DFT results

Task: estimate the r2SCAN+D3(BJ) result for the neutral V_{W} defect in trigonal TaWS3Se (P3m1, No. 156) (24-atom cell, chemical potentials of the pure elements).
Answer: formation enthalpy 5.4 eV

Task: estimate the MACE-MPA-0 (machine-learned potential) result for orthorhombic Co2NiRuSi8 (Pmm2, No. 25).
Answer: V/N 14 Å³ per atom